At the DFT-PBEsol level, Al-substituted polar orthorhombic HfO$_{2}$ with Al on 6.25% of cation sites and 1.56% of the O sites vacant to compensate it (Hf$_{30}$Al$_{2}$O$_{63}$ SQS (one configuration), (111) film strained biaxially by 0%, collective polarization reversal with role reversal of polar and spacer layers) (remark: the same calculation in r2SCAN+rVV10 missed its lab check; another path to the same state is lower; real films switch at far lower fields) shows an intrinsic coercive field from the maximum slope of the switching path, forward of 11.5 MV/cm and a theoretical intrinsic coercivity from the steepest slope of the polarization-reversal path, backward of 9.8 MV/cm. According to DFT-PBEsol, lutetium-doped wurtzite Al$_{0.75}$Sc$_{0.25}$N (8.33% of cation sites) (zero pressure, single Al$_{32}$Sc$_{12}$Lu$_{4}$N$_{48}$ SQS realization, uniform (no nucleation or domain walls) switching through the layered hexagonal structure) (remark: the same calculation in r2SCAN+rVV10 missed its lab check; real films switch at far lower fields) has an intrinsic coercive field from the maximum slope of the switching path, forward of 11.7 MV/cm and a theoretical intrinsic coercivity from the steepest slope of the polarization-reversal path, backward of 10.5 MV/cm. According to r²SCAN+rVV10, polar orthorhombic Hf$_{0.5}$Zr$_{0.5}$O$_{2}$ (space group 29) with a cation-site Ge fraction of 6.25% (Hf$_{15}$Zr$_{15}$Ge$_{2}$O$_{64}$ SQS (one configuration), (111) film strained biaxially by -2%, collective polarization reversal with role reversal of polar and spacer layers) (remark: this method missed its lab check; real films switch at far lower fields) has an intrinsic coercive field from the maximum slope of the switching path, forward of 8.1 MV/cm and a theoretical intrinsic coercivity from the steepest slope of the polarization-reversal path, backward of 6.9 MV/cm. According to DFT (LDA), wurtzite GaN with Sc on 16.7% of the cation sites ((0001) film at +3% biaxial strain, one quasi-random Ga40Sc8N48 cell, uniform polarization reversal through the layered hexagonal structure) (remark: the same calculation in r2SCAN+rVV10 missed its lab check; real films switch at far lower fields) has an intrinsic coercive field from the maximum slope of the switching path, forward of 24.5 MV/cm and a theoretical intrinsic coercivity from the steepest slope of the polarization-reversal path, backward of 24.5 MV/cm. At the r²SCAN+rVV10 level, polar orthorhombic (Pca21) HfO2 with Yb on 6.25% of the cation sites and compensating vacancies on 1.56% of the O sites (stress-free, one quasi-random Hf30Yb2O63 cell, uniform polarization reversal with the polar and spacer layers swapping roles) (remark: this method missed its lab check; another path to the same state is lower; real films switch at far lower fields) shows an intrinsic coercive field from the maximum slope of the switching path, forward of 17.7 MV/cm and a theoretical intrinsic coercivity from the steepest slope of the polarization-reversal path, backward of 15.6 MV/cm. According to DFT (LDA), polar orthorhombic (Pca21) Hf0.5Zr0.5O2 with Sc on 6.25% of the cation sites and Ta on 6.25% of the cation sites (stress-free, one quasi-random Hf14Zr14Sc2Ta2O64 cell, uniform polarization reversal through the tetragonal structure) (remark: the same calculation in r2SCAN+rVV10 missed its lab check; real films switch at far lower fields) has an intrinsic coercive field from the maximum slope of the switching path, forward of 14.8 MV/cm and a theoretical intrinsic coercivity from the steepest slope of the polarization-reversal path, backward of 15.5 MV/cm. At the r²SCAN+rVV10 level, Ca-substituted polar orthorhombic ZrO$_{2}$ with Ca on 3.12% of cation sites and 1.56% of the O sites vacant to compensate it ((111) film, 0% biaxial strain, Zr$_{31}$CaO$_{63}$ SQS cell, homogeneous polarization switching via Pbcm with O crossing the cation planes) (remark: this method missed its lab check; real films switch at far lower fields) shows an intrinsic coercive field from the maximum slope of the switching path, forward of 15.6 MV/cm and a theoretical intrinsic coercivity from the steepest slope of the polarization-reversal path, backward of 14.5 MV/cm. According to DFT (LDA), Sr-substituted polar orthorhombic ZrO$_{2}$ with Sr on 3.12% of cation sites and 1.56% of the O sites vacant to compensate it (Zr$_{31}$SrO$_{63}$ SQS (one configuration), (001) film strained biaxially by -3%, collective polarization reversal with role reversal of polar and spacer layers) (remark: the same calculation in r2SCAN+rVV10 missed its lab check; real films switch at far lower fields) has an intrinsic coercive field from the maximum slope of the switching path, forward of 12.1 MV/cm and a theoretical intrinsic coercivity from the steepest slope of the polarization-reversal path, backward of 8.9 MV/cm.